DFT results

Q: What does r2SCAN give for NiPd4Cu (P4/mmm)?
A: The crystallographic density Dx is 11.1 g/cc.

Task: estimate the r2SCAN result for Sr2TiRuO6 (I4/m).
Answer: crystallographic density Dx 5.82 g/cc

Q: What does r2SCAN+rVV10 give for BaRh (R-3m)?
A: The crystallographic density Dx is 5.66 g/cc.

Q: What does r2SCAN give for Ir2AuSi4 (R-3m) (remark: elastically unstable)?
A: The crystallographic density Dx is 10.3 g/cc.

Q: What does r2SCAN give for BaAu2Sn2 (P4/nmm)?
A: The crystallographic density Dx is 9.70 g/cc.

Q: What does r2SCAN+U give for Mg2CrF6 (P4_2/mnm)?
A: The crystallographic density Dx is 3.47 g/cc.

Q: What does r2SCAN give for V12PdGa3 (Pmmm)?
A: The crystallographic density Dx is 7.03 g/cc.

Q: What does r2SCAN give for Y3SbS6 (Cmc2_1)?
A: The crystallographic density Dx is 4.01 g/cc.

Q: What does r2SCAN give for ordered MgIn1.5Ga0.5 (Pmm2) (remark: elastically unstable)?
A: The crystallographic density Dx is 5.57 g/cc.

Q: What does r2SCAN+rVV10 give for Sr2SnSe2S2 (P2_1/m)?
A: The crystallographic density Dx is 4.41 g/cc.

Task: estimate the r2SCAN result for ZrSb (Cmcm).
Answer: crystallographic density Dx 7.44 g/cc

Q: What does r2SCAN give for Y5Al2 (Ibam)?
A: The crystallographic density Dx is 4.21 g/cc.